Formula & Space group & Theory & Result \\
\hline
tetragonal La$_{2}$CuZn$_{4}$Si$_{3}$ & P$\bar{4}$m2, no. 115 & DFT (r2SCAN) & mean ε2 over 800–2500 nm (interband only, no Drude term) 30 \\
orthorhombic CaBi$_{2}$TeO$_{8}$ & Cmmm, no. 65 & DFT (r2SCAN) & average QTAIM charge of Ca 1.63 e; average QTAIM charge of Bi 2.29 e; average QTAIM charge of Te 3.39 e; average QTAIM charge of O -1.20 e \\
hexagonal Y$_{6}$PdTe$_{2}$ & P$\bar{6}$2m, no. 189 & r2SCAN+rVV10 & EFG tensor eigenvalue V$_{zz}$ for Pd 15.2 ×10²¹ V/m²; quadrupole asymmetry parameter for palladium 0.01; abs(C$_{Q}$) for Pd 243 MHz; position of the highest-frequency peak in the palladium NQR spectrum 72.9 MHz; EFG tensor eigenvalue V$_{zz}$ for Te -9.54 ×10²¹ V/m²; quadrupole asymmetry parameter for tellurium 0.10 \\
hexagonal V$_{3}$Ni$_{12}$Al & P$\bar{6}$m2, no. 187 & DFT (r2SCAN) & density of states at the Fermi level 0.52 per eV per atom \\
trigonal Ba$_{2}$PtSn$_{6}$ & P$\bar{3}$m1, no. 164 & DFT (r2SCAN) & shear modulus of elasticity 21.4 GPa; elastic modulus 52.9 GPa; Poisson coefficient 0.23; crystallographic density D$_{x}$ 7.46 g/cm3; bulk modulus under hydrostatic loading 30.6 GPa; elastic anisotropy index Aᵁ 0.46 \\
monoclinic MnZrSe$_{4}$ & P2/m, no. 10 & r2SCAN+rVV10 & atomic volume 23.4 Å³ per atom \\
Ag3OsI2F6 & C2/m & DFT (r2SCAN) & electron density-of-states effective mass 26 m₀; effective density of states in the conduction band at 300 K 3.4e+21 cm⁻³; gap to the next-higher conduction band in the same spin channel 0.00 eV; m$_{h}$ 1.2 m₀; hole density-of-states effective mass 1.8 m₀; VB effective density of states at 300 K 5.9e+19 cm⁻³ \\
trigonal Rb$_{2}$LiCoH$_{6}$ & P$\bar{3}$m1, no. 164 & DFT (r2SCAN) & average electron effective mass 1.60 m₀ \\
monoclinic CeBr$_{8}$ & C2/c, no. 15 & r2SCAN+rVV10 & energy spacing of the two uppermost valence bands 0.13 eV \\
monoclinic C$_{14}$H$_{10}$N$_{2}$O & P2$_{1}$, no. 4 & r2SCAN+rVV10 & enthalpy of formation -0.02 eV per atom \\
Li2MgPt2O6 & C2/m & DFT (r2SCAN) & average QTAIM charge of Li 0.92 e; average QTAIM charge of Mg 1.75 e; average QTAIM charge of Pt 1.52 e; average QTAIM charge of O -1.10 e \\
monoclinic Ag$_{3}$Zn$_{3}$Al$_{2}$ & C2/m, no. 12 & DFT (r2SCAN) & R(450 nm) 73 %; R(550 nm) 71 %; R(633 nm) 69 %; R(650 nm) 69 % \\
Hf6ZnGa & P4/mmm & DFT (r2SCAN) & average QTAIM charge of Hf 0.43 e; average QTAIM charge of Zn -1.19 e; average QTAIM charge of Ga -1.39 e \\
orthorhombic LaMnRu & Imma, no. 74 & DFT (r2SCAN) & Drude plasma energy ħΩ_p 2.78 eV; rms band velocity at the Fermi level 2.98 ×10⁵ m/s; figure of merit ρ$_{0λ}$ 20.7 ×10⁻¹⁶ Ω m²; minimum plasma frequency 2.08 eV; largest principal plasma frequency 3.10 eV; electrical resistivity times electron mean free path (ρ·λ) for transport along the best axis 16.6 ×10⁻¹⁶ Ω m² \\
Fe5O2F8 & P21 & r2SCAN+U & C$_{11}$ 181 GPa; C$_{12}$ 102 GPa; C$_{13}$ 94.0 GPa; C$_{22}$ 144 GPa; C$_{23}$ 101 GPa; C$_{33}$ 168 GPa \\
K2Ce2PuS6 & C2/m & r2SCAN+rVV10 & potassium 3p occupation number per atom 6.0; mean energy of the filled potassium 3p states measured from the Fermi level -13.85 eV; cerium 5d occupation number per atom 1.9; cerium 4f occupation number per atom 1.1; mean energy of the filled cerium 4f states measured from the Fermi level -0.79 eV; plutonium 6d occupation number per atom 2.0 \\
rhombohedral Nb$_{2}$V$_{3}$Ge & R$\bar{3}$m, no. 166 & DFT (r2SCAN) & average QTAIM charge of Nb 0.46 e; average QTAIM charge of V 0.14 e; average QTAIM charge of Ge -1.32 e \\
monoclinic La$_{2}$PtZn & P2$_{1}$/m, no. 11 & DFT (r2SCAN) & zinc 3d occupation number per atom 9.9; mean energy of the filled zinc 3d states measured from the Fermi level -7.42 eV \\
Ca2NF & R3m & DFT (r2SCAN) & electron density-of-states effective mass 0.44 m₀; effective density of states in the conduction band at 300 K 7.4e+18 cm⁻³; splitting between the lowest and second-lowest conduction bands 2.33 eV; m$_{h}$ 7.3 m₀; hole density-of-states effective mass 39 m₀; VB effective density of states at 300 K 6e+21 cm⁻³ \\
MnH₂C₆O₄S & #15 & r2SCAN+rVV10 shifted to the HSE06 gap & threshold energy for direct absorption of 1 per micrometer 3.87 eV; calculated absorption onset energy minus bandgap 0.02 eV; threshold energy for direct absorption of 10 per micrometer 4.02 eV; α$_{dir}$(589 nm) 0.00 per μm; ideal solar cell efficiency η (thickness L = 0.5 μm, direct absorption) 0.1 % \\
hexagonal BaCa$_{2}$Ag$_{6}$ & P6/mmm, no. 191 & DFT (r2SCAN) & worst-axis resistivity scaling figure of merit ρ$_{0}$ × λ 25.1 ×10⁻¹⁶ Ω m² \\
tetragonal Pt$_{2}$RhIn & I4/mmm, no. 139 & DFT (r2SCAN) & Drude plasma energy ħΩ_p 5.06 eV; rms band velocity at the Fermi level 4.63 ×10⁵ m/s; figure of merit ρ$_{0λ}$ 11.0 ×10⁻¹⁶ Ω m²; minimum plasma frequency 5.06 eV; largest principal plasma frequency 5.07 eV; electrical resistivity times electron mean free path (ρ·λ) for transport along the best axis 10.1 ×10⁻¹⁶ Ω m² \\
monoclinic MnAs$_{4}$S$_{7}$ & C2/m, no. 12 & r2SCAN+rVV10 shifted to the HSE06 gap & calculated absorption onset energy minus bandgap 0.02 eV; threshold energy for direct absorption of 10 per micrometer 1.41 eV; α$_{dir}$(589 nm) 47 per μm; ideal solar cell efficiency η (thickness L = 0.5 μm, direct absorption) 32.5 % \\
Ga₂TeSeS & Cc & r2SCAN+rVV10 & bulk modulus under hydrostatic loading 29.5 GPa \\